Formula & System & Method & Remark & E$_{seg}$ at the most favorable segregation site, relative to a substitutional site in bulk Rh (negative if bound) [eV] \\
\hline
Cl at the fcc Rh Σ9 (221)[1$\bar{1}$0] symmetric tilt GB & one solute atom per 0.87 nm² & r2SCAN & this method missed its lab check & -1.24 \\